According to DFT (PBEsol), NaCl-type scandium monosulfide(1 1 0) (5.5 Å film) has a density of states N(E) averaged over approximately EF ± 0.2 eV of 0.596 states/eV per atom.